First-principles data

hybrid DFT (HSE06) run on Y₆FeSb₂ [P6̄2m, #189] (remark: doubtful: the cells may be in different spin or electronic states, so their differences needn't come from the stated change) finished: density of states within about 0.4 eV of the Fermi level = 0.687 states/eV per atom, spin polarisation near the Fermi level = -17.93 %, largest spin moment on one atom = 3.104 μB
DFT (r2SCAN) run on Ga2Te5, sheet finished: electron affinity = 4.0 eV
PET-OMat-S (machine-learned potential) run on SrMn₂Sb₂ [P3̄m1, #164], Sn-on-Sb substitution (SnSb), 1 in 12 finished: substitution energy = 0.6 eV
GAM run on (112̄0) ε-Ni₃N surface, 6.8 Å film (remark: doubtful: it includes the strain energy of another functional's geometry) finished: surface energy = 1.6 J/m2
BLYP+D3(BJ) run on K₂TlInO₄ [P2/m, #10], neutral Tl vacancy defect (VTl), 32-atom cell finished: net spin moment of the cell = 3 μB, largest spin moment on one atom = 0.421 μB
MVS run on Cu2Sn3, (0001) film, about 13 Å thick, with In for the outermost Sn finished: work function = 4.0 eV
DFT (r2SCAN) run on Hf₈Ga₂C₃N₃ [P3̄m1, #164], neutral N vacancy defect (VN) (site 2 of 2), 48-atom cell finished: mean outward shift of the defect site's first shell of neighbours = 0.050 Å, largest shift of a host atom = 0.061 Å
optB88-vdW run on Ba₃Ru₂NiO₉ [P3̄m1, #164] (remark: not the ground state) finished: density of states within about 0.4 eV of the Fermi level = 0.478 states/eV per atom, spin polarisation near the Fermi level = 4.21 %, largest spin moment on one atom = 1.585 μB